Calculations on Ac2Mn2As2O3 (space group I4/mmm) with r2SCAN yield a magnitude of ms(Mn) with SOC of 3.64 μB, a magnitude of ms(As) with SOC of 0.15 μB and a net spin moment μS from a spin-orbit calculation of 8.00 μB per formula unit.

With r2SCAN, we obtain for EuPt4Hg (space group F-43m) a magnitude of ms(Eu) with SOC of 6.56 μB.